When Ru substituting for Sc at the Σ11 (113)[1-10] symmetric tilt grain boundary in L12 Al3Sc (0.9 solute atoms per nm²) is calculated with RPBE (remark: not checked against measurements), the segregation energy from the same sort of site in bulk Al3Sc (negative if bound) (most stable site) is -1.00 eV.